First-principles data

rVV10 gives MnCo2Se6 (C2/m) (remark: without LO-TO splitting) a highest zone-center phonon of 262 cm⁻¹. r2SCAN meta-GGA gives tetragonal CsF2 (I4/mmm) a bulk modulus of 22 GPa. r2SCAN meta-GGA gives AuCoS2 (P63/mmc) a hole mass (harmonic mean over directions) of 0.868 m_e. r2SCAN meta-GGA gives tetragonal Nb2MoWO10 (P-4m2) a volume of 14.1 Å³ per atom. r2SCAN meta-GGA predicts that CuAu3In8 (P422) has a volume of 21.5 Å³ per atom. GGA-PBEsol gives a (11-20)-oriented trigonal W2TiSiC4 surface (P3m1) (8.0 Å slab) a surface energy of 2.11 J/m². r2SCAN meta-GGA predicts that a (10-10)-oriented trigonal Fr2BiF6 surface (P-3m1) (11.4 Å slab) has a surface energy of 0.17 J/m². DSH predicts that BaBiBO4 (C2/m) has a calculated widest gap near the Fermi level of 5.327 eV and a calculated gap between filled and empty levels of 5.327 eV. HSE06 hybrid DFT gives Ag substituting for V in Mg2VO4 (Fd-3m) (1 in 4) (remark: doubtful) a net spin moment of the cell of 2 μB. HSE06 hybrid DFT predicts that the neutral O interstitial (O_i) in triclinic Ba6PN2 (P-1) (36-atom supercell) has a density of states within about 0.4 eV of the Fermi level of 0.318 states/eV per atom. HSE06 hybrid DFT gives MgTiIrAl (F-43m) a calculated widest gap near the Fermi level of 1.625 eV and a calculated gap between filled and empty levels of 1.625 eV. HSE06 hybrid DFT gives tetragonal In6PAs3Sb2 (P-4m2) a calculated widest gap near the Fermi level of 0.224 eV and a calculated gap between filled and empty levels of 0.224 eV. HSE06 hybrid DFT gives monoclinic Li3LuBr6 (C2) a calculated widest gap near the Fermi level of 5.839 eV and a calculated gap between filled and empty levels of 5.839 eV. r2SCAN meta-GGA gives B6P3AsSb2 (Cm) a lattice constant a of 11.25 Å, a lattice constant b of 3.400 Å and a lattice constant c of 9.677 Å. r2SCAN meta-GGA predicts that orthorhombic Cd3SnS2Te2 (Pmm2) has a calculated band gap of 0.00 eV. HSEsol predicts that Au replacing Bi (AuBi) (3-fold site) in laitakarite (Bi4Se3) (1 in every 16 substituted) has a calculated gap between filled and empty levels of 0.000 eV.